At the r²SCAN+rVV10 level, the (11-20) surface of NiAs-type CoSb (5.7 Å film) (remark: doubtful) shows a WF of 4.71 eV.
At the v2-sregTM level, the (100) surface of tetragonal Zr4Ag3 (space group I4/mmm, no. 139) (8.4 Å film) shows a WF of 3.53 eV.